* SiBr₂* dissociation to SiBr* and Br* on Mo/Si-terminated t-MoSi₂(110): rev-vdW-DF2 Si–Br distance in the transition state, breaking bond 4.34 Å, TS imaginary mode frequency with a frozen slab (absolute value) 33 1/cm, net atomic Bader charges summed over the adsorbate in the transition state -0.71 e, ZPE(TS) − ZPE(reactant state) -0.01 eV